Simulation summary

Ag2IrMn3 (Pm) (-1% biaxial strain parallel to (001)) was studied in hybrid DFT (HSE06), where its calculated band-gap energy equals 0.00 eV. Cl6In2KLa (R3) was studied in B3PW91, where its calculated band-gap energy equals 5.04 eV.